DFT (r2SCAN) predicts that NbAl3 in I4/mmm (D022 structure, in biaxial tension in (110), equal strains in the plane, free along its normal) (remark: past the first instability in r2SCAN) has an in-plane normal stress in the [001] direction at the highest stress (tensile positive, compressive negative) of 25.4 GPa, a normal stress σ acting in the plane at 90° to [001], at the highest point of the stress-strain curve (σ > 0 in tension) of 24.7 GPa, a smallest niobium–aluminum separation at maximum stress between atoms that were neighbours at zero strain of 2.63 angstrom, a length of the longest original Nb–Al bond at the stress maximum of 3.27 angstrom, a minimum Al–Al distance at maximum stress among atoms that are neighbors in the unstrained crystal of 2.63 angstrom and a max. Al-Al interatomic distance at max. stress (zero-strain neighbor list) of 3.27 angstrom. DFT (r2SCAN) predicts that titanium disilicide in #70 (C54 structure, axes b < a < c, in uniaxial strain normal to (010), lateral lattice held) (remark: past the first instability in r2SCAN) has an in-plane normal stress in the [100] direction at the highest stress (tensile positive, compressive negative) of 1.04 GPa, a normal stress σ acting in the plane at 90° to [100], at the highest point of the stress-strain curve (σ > 0 in tension) of 9.92 GPa, a smallest titanium–silicon separation at maximum stress between atoms that were neighbours at zero strain of 2.65 angstrom, a length of the longest original Ti–Si bond at the stress maximum of 3.17 angstrom, a minimum Si–Si distance at maximum stress among atoms that are neighbors in the unstrained crystal of 2.66 angstrom and a max. Si-Si interatomic distance at max. stress (zero-strain neighbor list) of 3.15 angstrom. DFT (r2SCAN) predicts that indium(III) arsenide in #216 (in biaxial tension in (110), equal strains in the plane, free along its normal) has an in-plane normal stress in the [001] direction at the highest stress (tensile positive, compressive negative) of 9.70 GPa, a normal stress σ acting in the plane at 90° to [001], at the highest point of the stress-strain curve (σ > 0 in tension) of 10.1 GPa, a smallest indium–arsenic separation at maximum stress between atoms that were neighbours at zero strain of 2.74 angstrom and a length of the longest original In–As bond at the stress maximum of 3.10 angstrom.